| compound | space group | functional | computed lowest direct band-to-band transition energy minus band gap in DD-RSH-CAM [eV] |
|---|---|---|---|
| AgCd₂AlTe₄ | I4̄2m | DD-RSH-CAM with spin-orbit coupling | 0.00 |
| La₂Si₃O₉ | P6₃/m | DD-RSH-CAM with spin-orbit coupling | 0.24 |
| ordered Mg₀.₇₅Hg₀.₂₅Te | P4̄3m | DD-RSH-CAM with spin-orbit coupling | 0.00 |
| HgSH | P2₁/c | DD-RSH-CAM with spin-orbit coupling | 0.26 |
| tricadmium silicate | P4̄3m | DD-RSH-CAM with spin-orbit coupling | 0.92 |
| MgAl2GeN4 | I-42m | DD-RSH-CAM with spin-orbit coupling | 0.00 |
| magnesium antimonate | P4₂/mnm | DD-RSH-CAM with spin-orbit coupling | 0.00 |
| chalcopyrite ZGP | - | DD-RSH-CAM with spin-orbit coupling | 0.12 |